Simulation summary

According to DFT (r2SCAN), Zr2InSiS2 in P-3m1 has a volume of 21.6 Å³ per atom. According to DFT (r2SCAN), WO2 in I4/m has a density of 9.50 g/cm³, an energy above competing phases of 107 meV/atom and a cohesive energy of 6.54 eV/atom. In the lab, WO2 (P21/c) shows a density of 11 g/cm³ and a cohesive energy of 6.71 eV per atom (heats of formation). At the DFT (r2SCAN) level, the (112) surface of Pd2CuAl in I4/mmm shows a surface energy of 1.56 J/m². According to DFT (r2SCAN), Ta2CuAl3 in P63/mmc has a mean energy of a set of vacancies of 2.48 eV. At the DFT (r2SCAN) level, Ti4GeC2O in R-3m shows a volume of 11.7 Å³ per atom. According to DFT (r2SCAN), TaLi2KSi4O12 in C2 has a density of 3.80 g/cm³ and a cohesive energy of 6.15 eV/atom. At the r2SCAN+rVV10 level, Sc2CsSe4 in R-3m shows a shear modulus of 14 GPa and a Young's modulus of 36 GPa. At the DFT (r2SCAN) level, orthorhombic perovskite RuNdO3 shows a shear modulus of 68 GPa and a Young's modulus of 184 GPa. According to DFT (r2SCAN), Ta2HfCa2Cs2O10 in P21/c has a bulk modulus of 64 GPa. At the DFT (r2SCAN) level, Ni3Ti in P63/mmc shows a net magnetic moment of 0.00 μB per atom. At the r2SCAN+rVV10 level, AlBiO4 in Cmmm shows a shear modulus of 102 GPa and a Young's modulus of 262 GPa. According to DFT (r2SCAN), Sn3PdY3 in C2/m has a bulk modulus of 79 GPa. According to r2SCAN+rVV10, InGe6Se8 in R-3 has a shear modulus of 14 GPa and a Young's modulus of 35 GPa. At the DFT (r2SCAN) level, ordered Hf0.2Ti0.8N in I4/m shows a formation energy of -1.93 eV per atom. At the DFT (r2SCAN) level, Er2O2CN2 in P-3m1 shows an electronic permittivity by r2SCAN of 3.80. According to hybrid DFT (HSE06), Ca4Be3SeO4F12 in P-4 has a calculated band gap of 7.23 eV. According to hybrid DFT (HSE06), LaGaTe2 in P21/m has a calculated least direct gap of 1.57 eV. According to DFT (r2SCAN), Sn3Ni2Y3 in Cmcm has a density of 6.96 g/cm³, an energy above competing phases of 2 meV/atom, a cohesive energy of 4.67 eV/atom and a states at Fermi level of 0.37 per eV per atom. According to DFT (LDA), Co4Zr3Si4 in I4/mmm has a bulk modulus of 199 GPa. According to DFT (r2SCAN), the (112) surface of AlPtNb in Cmcm has a work function of 4.26 eV. At the r2SCAN+rVV10 level, Sn2KSb2 in R-3m shows a volume of 33.2 Å³ per atom. At the r2SCAN+rVV10 level, Sr9Bi2Te6 in P-3m1 shows a volume of 38.5 Å³ per atom. At the DFT (r2SCAN) level, the (110) surface of LaLi3N2 in I-42d shows a surface energy of 0.29 J/m². At the r2SCAN+rVV10 level, the (100) surface of orthorhombic SnSe in Pnma shows a surface energy of 0.27 J/m². According to DFT (r2SCAN), Ga2Pt4Rh in Ibam has a formation energy of -0.42 eV per atom. At the DFT (r2SCAN) level, Y5ON4 in I4/m shows a shear modulus of 123 GPa and a Young's modulus of 298 GPa. According to DD-RSH-CAM with spin-orbit coupling, SrBaLiKH6 in F-43m has a calculated excess of the least direct gap over the band gap by DD-RSH-CAM of 0.41 eV. According to DFT-PBEsol, Ba2Sb in I4/mmm has a net magnetic moment of 0.00 μB per atom. At the DFT (r2SCAN) level, AlHf9Si4 in Fmmm shows an energy above competing phases of 35 meV/atom and a states at Fermi level of 0.37 per eV per atom. At the r2SCAN+rVV10 level, Pd3K6Br4Cl8 in Amm2 shows a density of 3.12 g/cm³, an energy above competing phases of 1 meV/atom and a cohesive energy of 3.23 eV/atom. At the RPBE level, the (11-21) surface of Ru3LaB2 in P6/mmm (remark: on (11−21), next to B, La and Ru) shows a barrier to splitting gaseous N2 in RPBE of 0.23 eV and an energy of N2's fragments side by side in RPBE of -1.36 eV. At the r2SCAN+U level, V3O4 in P1 shows a net magnetic moment of 0.00 μB per atom.